Calculated properties

| compound | case | theory | result |
|---|---|---|---|
| gaseous VF3 | name: vanadium trifluoride | ωB97M-V//ωB97X-D3(BJ) | GS spin multiplicity 3 |
| gaseous Ir(Me-amd)(CO)2 | Me-amd: N,N'-dimethylacetamidinato | ωB97M-V//PBE0-D3(BJ) | multiplicity of the most stable spin state 1 |
| gaseous Si(CH3)3(N(CH2)(CH3)) | - | ωB97M-V//ωB97X-D3(BJ) | GS spin multiplicity 2 |
| gaseous COBr⁺ | cation of: bromooxocarbon | ωB97M-V//ωB97X-D3(BJ) | GS spin multiplicity 1 |